Computed values

- MgHg$_2$Te$_3$ (space group Imm2, No. 44), at 6 GPa: OFR2 volume 30 Å³/atom
- Ti$_3$NbRu (space group R3m, No. 160): rev-vdW-DF2 volume 16 Å³/atom